Simulation summary

Q: What does DFT (PBEsol) give for BaB2GeO6 (R-3) (uniaxial strain ε = +0.75% along [0001])?
A: The total energy per atom referenced to zero strain is 0.165 meV/atom and the σ_uniaxial (tensile > 0) is 0.608 GPa.